Computed values

We ran GGA-PBEsol on Np2NSb (R-3m) and found that its bulk modulus is 93 GPa.
When Hf4Ti3C3N4 (R3m) is calculated with PET-OMat-S (machine-learned potential), the bulk modulus is 244 GPa.
When ZrNiCuSi2 (I-4m2) is calculated with GGA-PBEsol, the bulk modulus is 174 GPa.
We ran GGA-PBEsol on MnFe6Ga (P-6m2) (remark: doubtful) and found that its bulk modulus is 184 GPa.
We ran GGA-PBEsol on BaSr5N3H3 (P31m) and found that its bulk modulus is 40 GPa.
When RhPtGe (F-43m) is calculated with HSE, the bulk modulus is 210 GPa.
When Li3Lu3SeS5 (Cm) is calculated with r²SCAN, the bulk modulus is 53 GPa.
We ran AFQMC on antifluorite beryllium carbide and found that its bulk modulus is 209 GPa.
When AgSnMnTe3 (P2_1/m) is calculated with GGA-PBEsol, the bulk modulus is 49 GPa.
When MgLaSn (I4/mmm) is calculated with GGA-PBEsol, the bulk modulus is 55 GPa.
We ran GGA-PBEsol on Al5P4Sb (Cm) and found that its bulk modulus is 78 GPa.
We ran GGA-PBEsol on TaNb3Ru2 (Amm2) and found that its bulk modulus is 238 GPa.
When Mg2Cd2S3Se (P4/mmm) is calculated with GGA-PBEsol, the bulk modulus is 79 GPa.
When BaIrGaO6 (P312) is calculated with MACE-MPA-0 (machine-learned potential), the bulk modulus is 74 GPa.
When Hf3GaN2 (P6_3/mmc) is calculated with HSE, the bulk modulus is 197 GPa.
We ran MACE-MPA-0 (machine-learned potential) on Sr2NiCu (R3m) and found that its bulk modulus is 26 GPa.
When ScHf2NiCu2Al3 (Amm2) is calculated with MACE-MPA-0 (machine-learned potential), the bulk modulus is 114 GPa.
When LaScPd2Ga2 (P-3m1) is calculated with PET-MAD-S 1.6 (machine-learned potential), the bulk modulus is 82 GPa.
We ran GGA-PBEsol on Cd4ZnS5 (I-4) and found that its bulk modulus is 64 GPa.
We ran PET-MAD-S 1.6 (machine-learned potential) on In2Al5P2As5 (R3m) and found that its bulk modulus is 67 GPa.
When Bi2SSe2 (Cm) is calculated with r2SCAN+D3(BJ), the bulk modulus is 34 GPa.
When InAl2C (C2/m) is calculated with r²SCAN, the bulk modulus is 104 GPa.
When CsRb4Br5 (Immm) is calculated with PET-MAD-S 1.6 (machine-learned potential), the bulk modulus is 12 GPa.
When NbNi3 (P63/mmc) is calculated with r²SCAN, the bulk modulus is 231 GPa.
We ran r²SCAN on Cd6Se4TeS (C222) and found that its bulk modulus is 51 GPa.
We ran GGA-PBEsol on FePd6Zn5 (C2/m) and found that its bulk modulus is 171 GPa.
When Zr3Ir2PdAl3 (P-62m) is calculated with MACE-MPA-0 (machine-learned potential), the bulk modulus is 160 GPa.
When Fe5Pt2PdNi2 (Pmmm) is calculated with GGA-PBEsol, the bulk modulus is 216 GPa.
We ran GGA-PBEsol on SrAuZnSi2 (I-4m2) and found that its bulk modulus is 88 GPa.
We ran GGA-PBEsol on Ga2Al2B3As7 (I-4m2) and found that its bulk modulus is 91 GPa.
As measured, BaO (Fm-3m) has a bulk modulus of 74.06 GPa (298 K, isothermal). When barium oxide (F-43m) is calculated with BEEF-vdW, the bulk modulus is 47 GPa.
We ran GGA-PBEsol on Ta2WGe3Si3 (C2) and found that its bulk modulus is 190 GPa.